Simulation summary

SrAg2Se2 (P-3m1) by HSE06 hybrid DFT → calculated minimum direct band gap 1.50 eV
Pd2Hg (Pnma) by r2SCAN+rVV10 → mean atomic volume 16.3 Å^3/atom
Zn(SeCN)2 (P2_12_12_1) by DD-RSH-CAM with spin-orbit coupling → calculated energy band gap 6.41 eV
Na2O (Fm-3m) by r2SCAN meta-GGA → calculated minimum direct band gap 2.54 eV
NaBeN (P4/nmm) by r2SCAN+rVV10 → E_form -0.70 eV per atom
ordered Mg0.75Cd0.25 (I4/mmm) by r2SCAN meta-GGA → magnetic moment per atom 0.00 μB/atom
NaBaSb (P-62m) by r2SCAN+rVV10 → calculated minimum direct band gap 1.12 eV
2H-NbSe2 by r2SCAN meta-GGA → visible light transmittance of a film 200 nm thick 2 %, reflectivity at 633 nm 31 %, plasmonic quality factor −ε1/ε2 at 633 nm 0.00, reflectance difference between polarizations at 633 nm 13 points